We ran HSE06 on V8Sn (space group I4/mmm) and found that its calculated band gap is 0.00 eV.
When SrZrPd2 (space group P4/mmm) is calculated with PBEsol, the formation energy is -0.60 eV per atom.
We ran HSE06 on the (10-10) facet of Na3Ba3As2Bi (space group P-62m) (21.2 Å film) and found that its calculated band gap is 0.79 eV.
We ran HSE06+D3(BJ) on a Cl atom occupying a Se lattice site (next to 3 Pt) in SnPt3S4Se4 (space group P-3m1) (6.25% Cl) and found that its calculated widest gap near the Fermi level is 0.705 eV and its calculated gap between filled and empty levels is 0.000 eV.